trigonal Zr2PdMn3Al2 intermetallic in P3m1, in the ferromagnetic phase / LDA / density of states within about 0.2 eV of the Fermi level 1.135 states/eV per atom / spin polarisation near the Fermi level -34.18 % / largest spin moment on one atom 2.936 μB
tetragonal Zr2Pt2GaBi intermetallic in I-42d, (110)-plane biaxial strain: +1% / HSE06 / electron effective mass 0.72 m_e
chlorothiazide form I (C7H6ClN3O4S2), (001)-plane biaxial strain: +1.5% / r2SCAN+D3(BJ)-ATM (remark: doubtful) / hole mass (harmonic mean over directions) 5.741 m_e
orthorhombic CuInSnSe4 (copper indium tin selenide) in Imma / r2SCAN / density 6.003 g/cm³ / mean distance to the nearest neighbour 2.519 Å / lattice constant a 7.813 Å / lattice constant b 7.852 Å / lattice constant c 11.05 Å / mean distance from the In site to its 6 nearest neighbours 2.748 Å [experiment: CuInSnSe4 (tetragonal): density 5.58 g/cm³ (calculated from X-ray cell)]